First-principles data

| Crystal | Space group | Case | Method | Remark | Substitution energy E_sub [eV] |
|---|---|---|---|---|---|
| Si₃C | P4̄m2 | Ga_Si (next to 4 Si), 1-in-24 doping, with +1.2% equibiaxial strain parallel to (001) | PBEsol | - | 0.59 |
| MgSnO2 | Pm | Ga substituting for Mg (site 2 of 3), 1 in 6 | r²SCAN+D3(BJ) | - | 3.50 |
| GaAl₅Sb₆ | P3m1 | Si_Al (site 1 of 5), 1 out of 15 | SCAN | doubtful: it includes the strain energy of another functional's geometry | 1.69 |
| Mg₂GeHfO₆ | R3 | Ga_Hf, 1 out of 4 | r²SCAN | doubtful | 7.15 |
| B3 ZnO | - | Al_Zn, 1 out of 16 | PET-OMat-S (machine-learned potential) | - | -2.79 |
| NiCuAl₃ | P3̄m1 | Li_Cu, 1 out of 6 | SCAN | doubtful: it includes the strain energy of another functional's geometry | 1.04 |
| NiAs-type MgS | - | Li_Mg, 1 out of 18 | PBEsol | - | 1.66 |
| Pt₅NiGe₃Si | Amm2 | As_Ge (7-fold site), 1 out of 9 | LDA | doubtful: it includes the strain energy of another functional's geometry | 0.55 |
| Cs2AgYCl6 | I4/mmm | Se substituting for Cl, 1 in 18 | PET-OMat-S+D3(BJ) (machine-learned potential) | - | 3.12 |
| TaSiC2 | P3m1 | Nb substituting for Ta (site 1 of 2), under +1.5% of biaxial strain in the (0001) plane (on the ordered crystal's own axes), 1 in 8 | PBEsol | doubtful: it includes the strain energy of another functional's geometry | 0.17 |
| CuP2 | P21/c | Zn substituting for Cu, 1 in 8 | MACE-MPA-0+D3(BJ) (machine-learned potential) | - | -0.04 |
| IrCu6Al | P4/mmm | Ru substituting for Ir, 1 in 4 | LDA | doubtful: it includes the strain energy of another functional's geometry | 0.68 |
| ordered In₀.₂₅Al₀.₇₅P₀.₂₅As₀.₇₅ | Cm | Mg_In, 1 out of 4 | PET-OMat-S (machine-learned potential) | - | -0.14 |
| Si₄C₃Ge | P4̄3m | P_Si, 1 out of 32 | PET-MAD-S 1.6 (machine-learned potential) | - | 0.91 |
| C15 TaCo2 | Fd-3m | Zr substituting for Ta, 1 in 8 | PBE | - | -0.15 |
| InAlSb2 | P-4m2 | S substituting for Sb, 1 in 16 | PBEsol | doubtful: it includes the strain energy of another functional's geometry | -0.57 |